Simulation summary

* monoclinic niobium ditelluride (No. 8): r2SCAN+D3(BJ) calculated band gap 0.00 eV [expt.: NbTe2 (C2/m): band gap 0 eV (a metal, no gap)]